Computed values

PET-OMat-S (machine-learned potential) gives a neutral vacant tantalum site in tetragonal IrTaSr (space group P4/nmm, #129) (24-atom host supercell, chemical potentials taken from the elemental phases) a formation energy E_f of 2.15 eV.